DFT results

crystal & space group & method & enthalpy of mixing ΔH$_{mix}$ from the F$\bar{4}$3m end members LuNiSb and YNiSb [meV atom⁻¹] \\
\hline
yttrium lutetium nickel antimonide (YLu$_3$Ni$_4$Sb$_4$) & P$\bar{4}$3m & LDA & 2.131 \\
yttrium lutetium nickel antimonide (YLuNi$_2$Sb$_2$) & P$\bar{4}$m2 & LDA & 2.774 \\